Ag₂HgSnS₄ (space group P2/m, monoclinic); r2SCAN+rVV10; density: 6.98 g/cm³; energy above competing phases: 57 meV/atom; cohesive energy: 3.11 eV/atom; states at Fermi level: 0.31 per eV per atom [experiment: Ag2HgSnS4 (orthorhombic): density 5.774 g/cm³ (calculated from lattice parameters, X-ray)]
Sr3Cr2O8 (space group C2); r2SCAN+U; density: 4.57 g/cm³; energy above competing phases: -20 meV/atom